DFT results

formula	system	theory	density of states within about 0.2 eV of the Fermi energy [states/eV per atom]
TaV5C4 (tantalum vanadium carbide)	(100) slab, film thickness ~12 Å, plane indexed on the ordered lattice	WC	0.845